Computed values

BaVP₂ (space group P4/nmm, no. 129) by DFT (r2SCAN) (remark: doubtful) -> energy of formation -0.97 eV per atom
Pd₄In₃Sn₃ (space group Pm, no. 6) by DFT (PBEsol) -> energy of formation -0.44 eV per atom
Cd₃P₂O₈ (space group P-1, no. 2) by hybrid DFT (HSE06) -> energy of formation -1.92 eV per atom
Sc5Ga3N8 (space group P2/m) by vdW-DF-cx (remark: doubtful: it includes the strain energy of another functional's geometry) -> energy of formation -1.59 eV per atom